Simulation summary

Q: What does r2SCAN give for MgLa2SiO6 [R-3] (remark: without LO-TO splitting)?
A: The ω_max(Γ) is 772 cm⁻¹.

Task: estimate the rVV10 result for GaSF [R3m] (pressurized to 8 GPa) (remark: without LO-TO splitting).
Answer: ω_max(Γ) 606 cm⁻¹

Task: estimate the r2SCAN result for CdPb3S3Se [R3m] (remark: without LO-TO splitting).
Answer: ω_max(Γ) 274 cm⁻¹

Task: estimate the PBEsol result for BaCo2SbAs [I4mm] (remark: without LO-TO splitting).
Answer: ω_max(Γ) 294 cm⁻¹

Task: estimate the r2SCAN+D3(BJ) result for Bi2STeCl2 [P3m1] (uniaxial strain ∥ [0001]: +2%, transverse dimensions constant) (remark: without LO-TO splitting).
Answer: ω_max(Γ) 248 cm⁻¹

Q: What does PET-OMAD-S (machine-learned potential) give for Be3ZnTe4 [P-43m] (remark: without LO-TO splitting)?
A: The ω_max(Γ) is 506 cm⁻¹.

Task: estimate the PBEsol result for BaCaZnBi2 [Cmc2_1] (remark: without LO-TO splitting).
Answer: ω_max(Γ) 214 cm⁻¹

Q: What does PBEsol give for Pb2Cd2S3Se [R-3m] (+3.6% shear strain between [1-100] and [0001]) (remark: without LO-TO splitting)?
A: The ω_max(Γ) is 245 cm⁻¹.

Task: estimate the PET-MAD-S 1.6 (machine-learned potential) result for Pb3GeS3Se [R3m] (remark: without LO-TO splitting).
Answer: ω_max(Γ) 250 cm⁻¹

Task: estimate the r2SCAN result for MgYIr2Ga2 [P-3m1] (-1% (0001) biaxial strain) (remark: without LO-TO splitting).
Answer: ω_max(Γ) 317 cm⁻¹

Q: What does PBEsol give for Ga2BiSbSe8 [Cmmm] (remark: without LO-TO splitting)?
A: The ω_max(Γ) is 215 cm⁻¹.

Task: estimate the HSE06 result for HfPtNiZn [F-43m] (remark: without LO-TO splitting).
Answer: ω_max(Γ) 165 cm⁻¹